DFT results

When an O atom (bonded to 1 In, 2 Ga and 1 Zn; 2.90 Å from the defect) at an O vacancy (charge 0; the missing O was bonded to 2 In and 1 Ga; nearest metals Ga at 1.7 Å, In at 2.0 Å, In at 2.5 Å, Zn at 2.9 Å and In at 3.0 Å) in amorphous InGaZnO4 (cooled at 270 K/ps) is calculated with HSE06 on r²SCAN geometries (remark: such values missed their lab check; a learned potential made the glass), the nuclear quadrupole coupling constant C_Q of ¹⁷O is 2.95 MHz. We ran LAK on r²SCAN geometries on an O atom (bonded to 4 Ga; 3.31 Å from the defect) at interstitial H (charge -1; as H on metal; nearest metals Ga at 1.6 Å, Ga at 2.8 Å, Ga at 2.9 Å, Ga at 3.0 Å and Ga at 3.2 Å) in Ga$_{2}$O$_{3}$ (amorphous) (remark: such values missed their lab check; a learned potential made the glass; usually not the lowest form at this charge) and found that its nuclear quadrupole coupling constant C_Q of ¹⁷O is 2.50 MHz. We ran HSE06 on r²SCAN geometries on an O atom (bonded to 1 In, 2 Ga and 1 Zn; 3.39 Å from the defect) at an O vacancy holding one H (charge -1; as H on metal; the missing O was bonded to 2 In and 1 Ga; nearest metals In at 1.9 Å, In at 2.1 Å, Ga at 2.9 Å, In at 3.1 Å and Ga at 3.2 Å) in amorphous 4:2:3 indium-gallium-zinc oxide (remark: such values missed their lab check; a learned potential made the glass; it may ionize in a larger cell; metals trap two of the electrons, and in HSE06 such forms are almost never as stable as charge +1; includes a lasting rearrangement of the glass) and found that its nuclear quadrupole coupling constant C_Q of ¹⁷O is 1.89 MHz. We ran HSE06 on r²SCAN geometries on an O atom (bonded to 1 In and 2 Ga; 3.58 Å from the defect) at interstitial H (charge +1; as a hydroxyl; nearest metals In at 2.6 Å, In at 2.7 Å, Ga at 2.8 Å, In at 2.8 Å and Ga at 2.9 Å) in amorphous indium-gallium oxide (1:1 In:Ga) (remark: such values missed their lab check; a learned potential made the glass) and found that its nuclear quadrupole coupling constant C_Q of ¹⁷O is 5.83 MHz. We ran DFT (r2SCAN) on an O atom (bonded to 4 Zn; 3.38 Å from the defect) at an O vacancy (charge 0; the missing O was bonded to 1 In and 3 Zn; nearest metals In at 1.3 Å, Zn at 1.7 Å, Zn at 2.4 Å, Zn at 2.6 Å and Zn at 3.5 Å) in amorphous indium-zinc oxide (1:2 In:Zn) (remark: such values missed their lab check; a learned potential made the glass) and found that its nuclear quadrupole coupling constant C_Q of ¹⁷O is 2.75 MHz and its asymmetry parameter η of the electric field gradient tensor is 0.84. We ran DFT (r2SCAN) on an O atom (bonded to 1 Ga and 2 Zn; 3.33 Å from the defect) at an O vacancy (charge 0; the missing O was bonded to 3 Ga; nearest metals Ga at 1.4 Å, Ga at 1.6 Å, Ga at 3.3 Å, Zn at 3.3 Å and Zn at 3.3 Å) in amorphous 1:3:2 indium-gallium-zinc oxide (remark: such values missed their lab check; a learned potential made the glass) and found that its nuclear quadrupole coupling constant C_Q of ¹⁷O is 4.47 MHz and its asymmetry parameter η of the electric field gradient tensor is 0.75. When an O atom (bonded to 3 In at 2.10 to 2.19 Å) in amorphous 5:1:3 indium-gallium-zinc oxide (defect-free, melt-quenched sample 2) is calculated with HSE06 on r²SCAN geometries (remark: such values missed their lab check; a learned potential made the glass), the nuclear quadrupole coupling constant C_Q of ¹⁷O is 3.17 MHz. We ran HSE06 on r²SCAN geometries on an O atom (bonded to 1 In and 3 Zn; 2.94 Å from the defect) at an O vacancy holding one H (charge -1; as H on metal; the missing O was bonded to 1 Ga and 3 Zn; nearest metals Zn at 1.4 Å, Zn at 1.4 Å, Zn at 1.6 Å, Zn at 3.4 Å and Zn at 3.4 Å) in amorphous In-Ga-Zn oxide (In:Ga:Zn = 1:3:6) (remark: such values missed their lab check; a learned potential made the glass; metals trap two of the electrons, and in HSE06 such forms are almost never as stable as charge +1) and found that its nuclear quadrupole coupling constant C_Q of ¹⁷O is -1.82 MHz. We ran DFT (r2SCAN) on an O atom (bonded to 1 In and 3 Ga; 3.50 Å from the defect) at interstitial H (charge -1; as a hydroxyl; nearest metals Ga at 2.4 Å, In at 2.6 Å, In at 2.6 Å, Ga at 2.8 Å and In at 2.9 Å) in amorphous indium-gallium oxide (2:1 In:Ga) (remark: such values missed their lab check; a learned potential made the glass; metals trap two of the electrons, and in HSE06 such forms are almost never as stable as charge +1; the sign means little, as η is near 1) and found that its nuclear quadrupole coupling constant C_Q of ¹⁷O is -1.89 MHz and its asymmetry parameter η of the electric field gradient tensor is 0.93. When an O atom (bonded to 1 In, 1 Ga and 1 Zn; 2.87 Å from the defect) at an O vacancy holding one H (charge -1; as H on metal; the missing O was bonded to 1 In and 2 Ga; nearest metals In at 1.6 Å, Ga at 1.7 Å, Ga at 2.0 Å, Zn at 3.4 Å and In at 3.8 Å) in amorphous In-Ga-Zn oxide (In:Ga:Zn = 1:2:1) is calculated with HSE06 on r²SCAN geometries (remark: such values missed their lab check; a learned potential made the glass; metals trap two of the electrons, and in HSE06 such forms are almost never as stable as charge +1), the nuclear quadrupole coupling constant C_Q of ¹⁷O is 6.28 MHz. When an O atom (bonded to 4 In; 3.08 Å from the defect) at an O vacancy holding two H (charge 0; as two H on metals; the missing O was bonded to 4 In; nearest metals In at 2.1 Å, In at 2.2 Å, In at 2.7 Å, In at 3.0 Å and In at 3.5 Å) in amorphous indium-zinc oxide (2:1 In:Zn) is calculated with HSE06 on r²SCAN geometries (remark: such values missed their lab check; a learned potential made the glass; the structure isn't a minimum in HSE06), the nuclear quadrupole coupling constant C_Q of ¹⁷O is -2.28 MHz. When an O atom (bonded to 1 Ga and 3 Zn; 2.77 Å from the defect) at interstitial H (charge -1; as a hydroxyl; nearest metals Ga at 2.4 Å, Zn at 2.4 Å, Zn at 2.7 Å, Zn at 3.1 Å and Zn at 3.2 Å) in amorphous gallium-zinc oxide (1:1 Ga:Zn) is calculated with HSE06 on r²SCAN geometries (remark: such values missed their lab check; a learned potential made the glass; metals trap two of the electrons, and in HSE06 such forms are almost never as stable as charge +1; includes a lasting rearrangement of the glass), the nuclear quadrupole coupling constant C_Q of ¹⁷O is 4.45 MHz. We ran DFT (r2SCAN) on an O atom (neighbours Ga at 2.00 Å (which has 5 O), In at 2.06 Å (4 O), In at 2.27 Å (5 O), In at 2.31 Å (3 O); 2.82 Å from the defect) at an O vacancy holding one H (charge -1; as H on metal; the missing O was bonded to 4 In; nearest metals In at 1.9 Å, In at 2.4 Å, In at 2.7 Å, In at 2.9 Å and In at 3.5 Å) in amorphous In-Ga-Zn oxide (In:Ga:Zn = 2:1:1) (remark: such values missed their lab check; a learned potential made the glass; it may ionize in a larger cell; metals trap two of the electrons, and in HSE06 such forms are almost never as stable as charge +1) and found that its nuclear quadrupole coupling constant C_Q of ¹⁷O is -3.49 MHz and its asymmetry parameter η of the electric field gradient tensor is 0.71. When an O atom (bonded to 2 In and 1 Ga; 3.00 Å from the defect) at an O vacancy (charge +2; the missing O was bonded to 3 In; nearest metals In at 2.3 Å, In at 2.5 Å, In at 3.0 Å, In at 3.2 Å and In at 3.5 Å) in amorphous 10:1:1 indium-gallium-zinc oxide is calculated with HSE06 on r²SCAN geometries (remark: such values missed their lab check; a learned potential made the glass), the nuclear quadrupole coupling constant C_Q of ¹⁷O is 5.73 MHz. When an O atom (bonded to 3 In and 1 Zn; 2.56 Å from the defect) at an O vacancy holding one H (charge -1; as H on metal; the missing O was bonded to 3 In and 1 Ga; nearest metals In at 1.6 Å, In at 1.7 Å, In at 2.5 Å, In at 3.3 Å and In at 3.4 Å) in amorphous 4:1:1 indium-gallium-zinc oxide is calculated with DFT (r2SCAN) (remark: such values missed their lab check; a learned potential made the glass; it may ionize in a larger cell; metals trap two of the electrons, and in HSE06 such forms are almost never as stable as charge +1), the nuclear quadrupole coupling constant C_Q of ¹⁷O is -4.21 MHz and the asymmetry parameter η of the electric field gradient tensor is 0.48.